1. In-Ga-O in the amorphous phase (In:Ga at. ratio 1:5), O atom (bonded to 3 Ga; 3.93 Å from the defect) at interstitial H (charge -1; as a hydroxyl; nearest metals Ga at 2.6 Å, In at 2.7 Å, Ga at 2.8 Å, Ga at 2.9 Å and Ga at 3.2 Å): r2SCAN (remark: such values missed their lab check; a learned potential made the glass; metals trap two of the electrons, and in HSE06 such forms are almost never as stable as charge +1; includes a lasting rearrangement of the glass) quadrupole coupling C_Q of ¹⁷O 5.65 MHz, field-gradient asymmetry η 0.38
2. amorphous In-Zn oxide (In:Zn = 1:5), O atom (bonded to 1 In and 2 Zn; 2.93 Å from the defect) at interstitial H (charge -1; as H on metal; nearest metals Zn at 1.7 Å, Zn at 1.7 Å, Zn at 2.1 Å, Zn at 2.6 Å and In at 3.1 Å): r2SCAN (remark: such values missed their lab check; a learned potential made the glass; usually not the lowest form at this charge) quadrupole coupling C_Q of ¹⁷O 4.19 MHz, field-gradient asymmetry η 0.79
3. Ga-Zn-O in the amorphous phase (Ga:Zn at. ratio 2:1), O atom (bonded to 2 Ga and 2 Zn; to 2 Ga and 1 Zn without the defect; 2.64 Å from the defect) at interstitial H (charge -1; as H on metal; nearest metals Ga at 1.6 Å, Ga at 2.5 Å, Zn at 2.6 Å, Ga at 2.9 Å and Ga at 3.1 Å): r2SCAN (remark: such values missed their lab check; a learned potential made the glass; usually not the lowest form at this charge) quadrupole coupling C_Q of ¹⁷O 3.55 MHz, field-gradient asymmetry η 0.88
4. amorphous Ga2O3, O atom (bonded to 3 Ga at 1.87 to 1.91 Å) (the higher in coupling of 2 such), defect-free, quenched sample 5: LAK on r2SCAN geometries (remark: such values missed their lab check; a learned potential made the glass) quadrupole coupling C_Q of ¹⁷O 5.52 MHz
5. In-Ga-O in the amorphous phase (In:Ga at. ratio 2:1), O atom (neighbours In at 2.08 Å (which has 6 O), In at 2.11 Å (6 O), In at 2.13 Å (5 O); 2.84 Å from the defect) at an O vacancy holding one H (charge -1; as H on metal; the missing O was bonded to 2 In and 1 Ga; nearest metals In at 1.9 Å, In at 2.0 Å, Ga at 2.8 Å, In at 3.4 Å and In at 3.4 Å): LAK on r2SCAN geometries (remark: such values missed their lab check; a learned potential made the glass; it may ionize in a larger cell; metals trap two of the electrons, and in HSE06 such forms are almost never as stable as charge +1; includes a lasting rearrangement of the glass) quadrupole coupling C_Q of ¹⁷O 4.63 MHz, field-gradient asymmetry η 0.34
6. In-Zn-O in the amorphous phase (In:Zn at. ratio 1:3), O atom (bonded to 3 In and 1 Zn; 3.12 Å from the defect) at an O vacancy (charge +2; the missing O was bonded to 1 In and 3 Zn; nearest metals Zn at 2.1 Å, Zn at 2.1 Å, In at 2.5 Å, Zn at 2.8 Å and In at 3.3 Å): HSE06 on r2SCAN geometries (remark: such values missed their lab check; a learned potential made the glass) quadrupole coupling C_Q of ¹⁷O 2.47 MHz
7. amorphous In-Ga-Zn oxide (In:Ga:Zn = 2:3:1), O atom (bonded to 3 Ga; 3.34 Å from the defect) at interstitial H (charge -1; as H on metal; nearest metals Ga at 1.6 Å, In at 1.9 Å, Ga at 2.9 Å, In at 3.3 Å and Ga at 3.4 Å): LAK on r2SCAN geometries (remark: such values missed their lab check; a learned potential made the glass; usually not the lowest form at this charge; includes a lasting rearrangement of the glass) quadrupole coupling C_Q of ¹⁷O 6.05 MHz
8. amorphous In-Zn oxide (In:Zn = 5:1), O atom (bonded to 3 In and 1 Zn at 2.01 to 2.22 Å), defect-free, quenched sample 7: LAK on r2SCAN geometries (remark: such values missed their lab check; a learned potential made the glass) quadrupole coupling C_Q of ¹⁷O -1.78 MHz
9. amorphous Ga-Zn oxide (Ga:Zn = 5:1), O atom (bonded to 2 Ga and 1 Zn; 3.66 Å from the defect) at an O vacancy holding one H (charge -1; as H on metal; the missing O was bonded to 3 Ga; nearest metals Ga at 1.6 Å, Ga at 2.1 Å, Ga at 2.2 Å, Zn at 3.2 Å and Ga at 3.6 Å): r2SCAN (remark: such values missed their lab check; a learned potential made the glass; metals trap two of the electrons) quadrupole coupling C_Q of ¹⁷O 4.37 MHz, field-gradient asymmetry η 0.30
10. amorphous Ga-Zn oxide (Ga:Zn = 1:2), O atom (bonded to 2 Ga and 1 Zn; 3.61 Å from the defect) (the lower in coupling of 2 such) at an O vacancy (charge +2; the missing O was bonded to 4 Zn; nearest metals Zn at 2.2 Å, Zn at 2.6 Å, Zn at 2.8 Å, Ga at 3.1 Å and Zn at 3.3 Å): LAK on r2SCAN geometries (remark: such values missed their lab check; a learned potential made the glass; includes a lasting rearrangement of the glass; the sign means little, as η is near 1) quadrupole coupling C_Q of ¹⁷O -3.74 MHz
11. a-InGaZnO (In:Ga:Zn = 5:1:6), O atom (bonded to 2 In and 2 Zn at 2.02 to 2.22 Å), defect-free, melt-quenched sample 5: LAK on r2SCAN geometries (remark: such values missed their lab check; a learned potential made the glass) quadrupole coupling C_Q of ¹⁷O -1.83 MHz
12. In-Ga-O in the amorphous phase (In:Ga at. ratio 1:2), O atom (bonded to 3 In and 1 Ga; 3.98 Å from the defect) at interstitial H (charge -1; as H on metal; nearest metals Ga at 1.8 Å, In at 2.0 Å, In at 2.7 Å, Ga at 3.2 Å and In at 3.4 Å): r2SCAN (remark: such values missed their lab check; a learned potential made the glass; usually not the lowest form at this charge) quadrupole coupling C_Q of ¹⁷O 3.05 MHz, field-gradient asymmetry η 0.60
13. amorphous In-Ga-Zn oxide (In:Ga:Zn = 1:4:1), O atom (bonded to 3 Ga; 2.33 Å from the defect) at interstitial H (charge -1; as H on metal; nearest metals Ga at 1.8 Å, In at 1.9 Å, Ga at 2.2 Å, Ga at 3.2 Å and Ga at 3.3 Å): LAK on r2SCAN geometries (remark: such values missed their lab check; a learned potential made the glass; usually not the lowest form at this charge; includes a lasting rearrangement of the glass) quadrupole coupling C_Q of ¹⁷O 5.24 MHz
14. a-InGaZnO (In:Ga:Zn = 3:1:1), O atom (bonded to 3 In and 1 Ga at 2.02 to 2.58 Å), defect-free, melt-quenched sample 8: r2SCAN with semicore states (remark: such values missed their lab check; a learned potential made the glass) quadrupole coupling C_Q of ¹⁷O 4.02 MHz
15. melt-quenched amorphous InGaZnO₄ (quench rate 3 K/ps), O atom (bonded to 2 In, 1 Ga and 1 Zn; 3.48 Å from the defect) at an O vacancy with one H 4.4 Å away (charge +1; as H on metal; the missing O was bonded to 2 Ga and 1 Zn; the metals nearest to the vacant site are Ga at 1.8 Å, Ga at 2.0 Å, Zn at 2.7 Å, Zn at 2.9 Å and Zn at 3.2 Å): HSE06 on r2SCAN geometries (remark: such values missed their lab check; a learned potential made the glass; the sign means little, as η is near 1) quadrupole coupling C_Q of ¹⁷O 2.27 MHz
16. amorphous In-Ga-Zn oxide (In:Ga:Zn = 2:1:3), O atom (bonded to 1 In and 3 Zn; 3.44 Å from the defect) at an O vacancy (charge +2; the missing O was bonded to 2 Ga and 2 Zn; nearest metals Ga at 2.1 Å, Zn at 2.2 Å, Zn at 2.4 Å, Ga at 2.4 Å and Zn at 3.2 Å): HSE06 on r2SCAN geometries (remark: such values missed their lab check; a learned potential made the glass; the sign means little, as η is near 1) quadrupole coupling C_Q of ¹⁷O 1.26 MHz
17. In-Zn-O in the amorphous phase (In:Zn at. ratio 1:1), O atom (neighbours Zn at 1.98 Å (which has 5 O), In at 2.07 Å (5 O), In at 2.20 Å (6 O); 2.72 Å from the defect) at interstitial H (charge -1; as H on metal; nearest metals Zn at 1.7 Å, Zn at 1.7 Å, Zn at 2.1 Å, In at 3.4 Å and Zn at 3.5 Å): r2SCAN (remark: such values missed their lab check; a learned potential made the glass; usually not the lowest form at this charge; includes a lasting rearrangement of the glass) quadrupole coupling C_Q of ¹⁷O 4.10 MHz, field-gradient asymmetry η 0.71
18. a-InGaZnO (In:Ga:Zn = 2:1:2), O atom (bonded to 2 Ga and 1 Zn; 3.43 Å from the defect) at an O vacancy with one H 3.5 Å away (charge -1; as H on metal; the missing O was bonded to 2 In and 1 Zn; the metals nearest to the vacant site are In at 1.6 Å, Zn at 1.7 Å, Zn at 1.8 Å, In at 3.6 Å and Zn at 4.0 Å): HSE06 on r2SCAN geometries (remark: such values missed their lab check; a learned potential made the glass; metals trap two of the electrons, and in HSE06 such forms are almost never as stable as charge +1) quadrupole coupling C_Q of ¹⁷O 4.06 MHz
19. In-Zn-O in the amorphous phase (In:Zn at. ratio 1:2), O atom (bonded to 1 In and 2 Zn; to 1 In and 3 Zn without the defect; 2.81 Å from the defect) at an O vacancy holding one H (charge +1; as H on metal; the missing O was bonded to 1 In and 3 Zn; nearest metals Zn at 1.9 Å, Zn at 2.0 Å, In at 2.3 Å, Zn at 2.6 Å and Zn at 3.4 Å): HSE06 on r2SCAN geometries (remark: such values missed their lab check; a learned potential made the glass) quadrupole coupling C_Q of ¹⁷O -1.80 MHz
20. Ga-Zn-O in the amorphous phase (Ga:Zn at. ratio 1:1), O atom (bonded to 2 Ga and 1 Zn; 3.36 Å from the defect) at an O vacancy (charge 0; the missing O was bonded to 1 Ga and 3 Zn; nearest metals Zn at 1.4 Å, Zn at 1.8 Å, Zn at 2.1 Å, Ga at 2.2 Å and Ga at 3.5 Å): LAK on r2SCAN geometries (remark: such values missed their lab check; a learned potential made the glass; the sign means little, as η is near 1) quadrupole coupling C_Q of ¹⁷O 4.22 MHz
21. a-InGaZnO (In:Ga:Zn = 10:1:1), O atom (bonded to 3 In and 1 Ga at 2.06 to 2.31 Å), defect-free, melt-quenched sample 7: r2SCAN with semicore states (remark: such values missed their lab check; a learned potential made the glass) quadrupole coupling C_Q of ¹⁷O 1.71 MHz
22. In-Zn-O in the amorphous phase (In:Zn at. ratio 2:1), O atom (bonded to 2 In and 2 Zn at 1.89 to 2.18 Å), defect-free, melt-quenched sample 5: r2SCAN with semicore states (remark: such values missed their lab check; a learned potential made the glass; the sign means little, as η is near 1) quadrupole coupling C_Q of ¹⁷O 1.80 MHz
23. glassy In₂O₃, O atom (bonded to 3 In at 2.06 to 2.09 Å), defect-free, melt-quenched sample 6: LAK on r2SCAN geometries (remark: such values missed their lab check; a learned potential made the glass) quadrupole coupling C_Q of ¹⁷O 5.21 MHz
24. amorphous In-Ga-Zn oxide (In:Ga:Zn = 3:2:1), O atom (bonded to 2 Ga and 1 Zn at 1.82 to 1.98 Å), defect-free, quenched sample 6: r2SCAN with semicore states (remark: such values missed their lab check; a learned potential made the glass) quadrupole coupling C_Q of ¹⁷O 5.02 MHz